* NiCr2S2Cl4 (P-1): r2SCAN+rVV10 volume per atom 19.8 A^3/atom
* KBeF3 (Pm-3m): hybrid DFT (HSE06) volume per atom 10.1 A^3/atom